Simulation summary

We ran PET-OMAD-S (machine-learned potential) on a P substitutional on S (site 4 of 4) in MgPb₆S₇ (P1̄, #2) (1 of 14 replaced) and found that its substitution energy is 1.74 eV. We ran DFT-r2SCAN on TaAsO₅(100) (P4/n, #85) (6.6 Å thick film) and found that its ionization potential is 8.48 eV. When Mn₃Fe₃Co (R3m, #160) is calculated with DFT-r2SCAN (remark: not the ground state), the net moment is 3.05 μB per atom. When Ta₅Mo (P3̄m1, #164) is calculated with EAM (force field), the shear modulus (Hill average) is 75.12 GPa, the Young's modulus (Hill average) is 200.6 GPa, the elastic constant C11 is 312.4 GPa, the elastic constant C12 is 154.6 GPa, the elastic constant C13 is 142.2 GPa and the elastic constant C33 is 321.6 GPa. We ran DFT-PBEsol on a Ni substitutional on Co in CoPd₅ (R32, #155) (1 of 4 replaced) and found that its density of states within about 0.4 eV of the Fermi level is 1.488 states/eV per atom, its spin polarisation near the Fermi level is -44.87 %, its net spin moment of the cell is 13.95 μB and its largest spin moment on one atom is 2.216 μB. When Ir₂Pt(0001) (P3̄m1, #164) (6.7 Å thick film) is calculated with rev-vdW-DF2, the work function is 5.75 eV. We ran DFT-PBEsol on a thin (100)-oriented layer of Ta₂WMn (roughly 9 Å in thickness, a {110} face of the cubic parent, outermost manganese substituted with copper) and found that its calculated band gap is 0.00 eV. When La₃Pd₂Si₂N₃ (I4/mmm, #139) is calculated with r²SCAN+SOC (remark: doubtful: it includes the strain energy of another functional's geometry), the energy of formation is -1.31 eV per atom.